α-cristobalite SiO2(101) with 4.9 single silanols per nm², reaction Ta-O-H* + LaCp3 → Ta-O-La(C5H5)2* + CpH (next cycle's ligand exchange; following O-H* + TaCl5 → O-TaCl4* + HCl and then O-TaCl4* + H2O → O-TaCl3(OH)* + HCl and then O-TaCl3(OH)* + H2O → O-TaCl2(OH)2* + HCl and then O-TaCl2(OH)2* + H2O → O-TaCl(OH)3* + HCl and then O-TaCl(OH)3* + H2O → O-Ta(OH)4* + HCl; the grafted Ta is bonded to one O and one OH of the surface), 1.63 nm² cell / HSE06-D3(BJ)//r2SCAN+rVV10 (remark: not checked against measurements) / adsorption energy before reaction (negative if bound) -1.62 eV / reaction energy (from the separated reactants to the separated products) -0.93 eV / reaction energy (from the separated reactants to the separated products, at the best site found) -1.37 eV / reaction energy (from the separated reactants to the adsorbed products, before desorption) -1.70 eV / desorption energy of the gaseous product 0.76 eV